First-principles data

Cd6SSe5 (P3m1) | DFT-PBEsol | volume: 27.5 Å3/atom